Computed values

Calculations on IrCoGeSi (space group P2₁) (+0.75% uniaxial strain along [100]) with DFT-PBE yield a total energy per atom referenced to zero strain of 0.268 meV atom⁻¹ and a uniaxial tensile stress (negative in compression) of 0.845 GPa.

With DFT (LDA), we obtain for Na₂NiO₂ (space group Immm) (+2% uniaxial strain along [100]) a total energy per atom referenced to zero strain of 3.473 meV atom⁻¹ and a uniaxial tensile stress (negative in compression) of 4.759 GPa.

With DFT-PBEsol, we obtain for Sr3HfTiO7 (space group I4mm) (+2.4% biaxial strain in the (001) plane) a total energy per atom referenced to zero strain of 14.06 meV atom⁻¹ and a ⟨σ_∥⟩ (tension positive) of 6.672 GPa.

With DFT-PBEsol, we obtain for MgTaNbO₆ (space group P4̄2₁m) (-0.8% uniaxial strain along [001]) a total energy per atom referenced to zero strain of 0.735 meV atom⁻¹ and a uniaxial tensile stress (negative in compression) of -2.567 GPa.

With PET-OMat-S (machine-learned potential), we obtain for In₂GaAs₃ (space group Imm2) (+2.25% shear strain between [001] and [100]) a total energy per atom referenced to zero strain of 1.600 meV atom⁻¹ and a shear stress of 0.827 GPa.

Calculations on MAX-phase Mo₂GaC (-2.4% uniaxial strain along [1-100], other dimensions held) with PET-OMat-S (machine-learned potential) yield a total energy per atom referenced to zero strain of 6.993 meV atom⁻¹ and a uniaxial tensile stress (negative in compression) of -7.231 GPa.

Calculations on Bi3SbTe6 (space group Pm) (+4.5% biaxial strain in the (001) plane, other dimensions held) with GFN1-xTB (tight binding) yield a total energy per atom referenced to zero strain of 32.87 meV atom⁻¹ and a ⟨σ_∥⟩ (tension positive) of 3.393 GPa.

Calculations on La₂Lu₂N₃F₃ (space group Pm) (-1% biaxial strain in the (001) plane) with MACE-MPA-0 (machine-learned potential) yield a total energy per atom referenced to zero strain of 1.394 meV atom⁻¹ and a ⟨σ_∥⟩ (tension positive) of -1.411 GPa.

With DFT-PBEsol, we obtain for SnPbSeTe (space group P4/mmm) (-1.5% uniaxial strain along [001]) a total energy per atom referenced to zero strain of 2.996 meV atom⁻¹ and a uniaxial tensile stress (negative in compression) of -2.180 GPa.

Calculations on a 2D slab of InS (indium monosulfide) (+2.4% biaxial strain in its plane) with PBE+D3 yield a total energy per atom referenced to zero strain of 8.417 meV atom⁻¹ and a mean in-plane stress (σ_xx + σ_yy)/2 (negative in compression) of 1.593 N/m.

Calculations on stannite copper manganese tin sulfide (+1% biaxial strain in the (110) plane) with MACE-MPA-0 (machine-learned potential) yield a total energy per atom referenced to zero strain of 1.344 meV atom⁻¹ and a ⟨σ_∥⟩ (tension positive) of 1.036 GPa.

With DFT-PBE, we obtain for SnGeSi₂O₈ (space group Cmm2) (-3% uniaxial strain along [100], other dimensions held) (remark: doubtful) a total energy per atom referenced to zero strain of 13.92 meV atom⁻¹.

Calculations on CdMg₃O₄ (space group Cm) (+3.6% shear strain between [010] and [001]) with DFT-PBE yield a total energy per atom referenced to zero strain of 1.970 meV atom⁻¹ and a shear stress of 1.313 GPa.

With CHGNet 0.3.0 (machine-learned potential), we obtain for CaNi₄O₈ (space group R3̄m) (-2.4% biaxial strain in the (0001) plane) a total energy per atom referenced to zero strain of 6.338 meV atom⁻¹ and a ⟨σ_∥⟩ (tension positive) of -3.083 GPa.

With DFT-PBE, we obtain for Al₂In₂BiAs₂Sb (space group Pmm2) (-2% uniaxial strain along [010]) a total energy per atom referenced to zero strain of 2.187 meV atom⁻¹ and a uniaxial tensile stress (negative in compression) of -1.228 GPa.

With CHGNet 0.3.0 (machine-learned potential), we obtain for NbMoC₂ (space group Pmm2) (+0.5% biaxial strain in the (001) plane) a total energy per atom referenced to zero strain of 0.649 meV atom⁻¹ and a ⟨σ_∥⟩ (tension positive) of 1.831 GPa.

Calculations on Rb3Na2Br5 (space group I4/mmm) (+4.5% biaxial strain in the (001) plane) with DFT-PBE yield a total energy per atom referenced to zero strain of 12.42 meV atom⁻¹ and a ⟨σ_∥⟩ (tension positive) of 1.023 GPa.

With DFT-r2SCAN, we obtain for TiPtSi (space group F4̄3m) (-0.8% biaxial strain in the (001) plane) a total energy per atom referenced to zero strain of 1.619 meV atom⁻¹ and a ⟨σ_∥⟩ (tension positive) of -1.851 GPa.

With DFT-PBE, we obtain for Ruddlesden-Popper barium orthostannate (-1.2% biaxial strain in the (001) plane) a total energy per atom referenced to zero strain of 2.943 meV atom⁻¹ and a ⟨σ_∥⟩ (tension positive) of -2.242 GPa.

With MACE-MPA-0 (machine-learned potential), we obtain for Co2Pt3PdNi2 (space group Pmm2) (-2% biaxial strain in the (100) plane) a total energy per atom referenced to zero strain of 9.997 meV atom⁻¹ and a ⟨σ_∥⟩ (tension positive) of -6.217 GPa.

With DFT-PBEsol, we obtain for Pb₄SSe₃ (space group P4/mmm) (-1.5% uniaxial strain along [001]) a total energy per atom referenced to zero strain of 2.995 meV atom⁻¹ and a uniaxial tensile stress (negative in compression) of -2.330 GPa.

With DFT-PBE, we obtain for InGa₂Al₃Sb₆ (space group P31m) (-2.4% uniaxial strain along [0001]) a total energy per atom referenced to zero strain of 5.490 meV atom⁻¹ and a uniaxial tensile stress (negative in compression) of -2.249 GPa.

With PBE+D3(BJ), we obtain for WMoS₄ (space group P6̄m2) (+2% biaxial strain in the (0001) plane, other dimensions held) a total energy per atom referenced to zero strain of 12.01 meV atom⁻¹ and a ⟨σ_∥⟩ (tension positive) of 5.533 GPa.

With DFT (LDA), we obtain for TlO₄Cl (space group F4̄3m) (+3% biaxial strain in the (001) plane) a total energy per atom referenced to zero strain of 4.347 meV atom⁻¹ and a ⟨σ_∥⟩ (tension positive) of 1.307 GPa.

Calculations on ZrGeSi2O8 (space group P2/m) (+2% biaxial strain in the (100) plane) with PET-OMat-S (machine-learned potential) yield a total energy per atom referenced to zero strain of 9.459 meV atom⁻¹ and a ⟨σ_∥⟩ (tension positive) of 7.700 GPa.

Calculations on ScGaN2 (space group P4/mmm) (+3% biaxial strain in the (001) plane) with DFT-PBEsol yield a total energy per atom referenced to zero strain of 19.70 meV atom⁻¹ and a ⟨σ_∥⟩ (tension positive) of 9.635 GPa.

With PBE+D3(BJ), we obtain for ZrTiN2I2 (space group Pmm2) (-0.8% uniaxial strain along [100]) a total energy per atom referenced to zero strain of 0.716 meV atom⁻¹ and a uniaxial tensile stress (negative in compression) of -1.185 GPa.

With DFT-r2SCAN, we obtain for AlNbO4 (space group Cmmm) (+3% uniaxial strain along [001]) a total energy per atom referenced to zero strain of 10.87 meV atom⁻¹ and a uniaxial tensile stress (negative in compression) of 11.09 GPa.

Calculations on In₃PAs₂ (space group Pmm2) (+2% biaxial strain in the (001) plane) with GFN1-xTB (tight binding) yield a total energy per atom referenced to zero strain of 3.503 meV atom⁻¹ and a ⟨σ_∥⟩ (tension positive) of 1.027 GPa.

With CHGNet 0.3.0 (machine-learned potential), we obtain for Ta4MoWCo2 (space group P4/mmm) (+2.25% biaxial strain in the (110) plane) a total energy per atom referenced to zero strain of 5.989 meV atom⁻¹ and a ⟨σ_∥⟩ (tension positive) of 2.718 GPa.

With DFT-PBE, we obtain for wurtzite-derived zinc silicon nitride (-2% biaxial strain in the (010) plane) a total energy per atom referenced to zero strain of 10.60 meV atom⁻¹ and a ⟨σ_∥⟩ (tension positive) of -7.966 GPa.

Calculations on YLuAl₂O₆ (space group P3̄m1) (-2.4% biaxial strain in the (0001) plane) with DFT-PBEsol yield a total energy per atom referenced to zero strain of 11.23 meV atom⁻¹ and a ⟨σ_∥⟩ (tension positive) of -6.736 GPa.